{"formula": "α-cristobalite SiO2(101) surface with 4.9 single silanol groups per nm²", "case": "band of the O-H stretch of OH bonded to Hf (the 3rd highest in wavenumber of 3 such; one mode per cell) at the reacting site before the step Hf-O-H* + HfCl4 → Hf-O-HfCl3* + HCl (earlier: HfCl4 binds at O-H and loses Cl as HCl, then H2O replaces the grafted group's Cl with OH, releasing HCl (three times)), supercell cross-section 1.6 nm²", "xc": "DFT-PBEsol", "average bond length for the stretching mode [angstrom]": 0.973}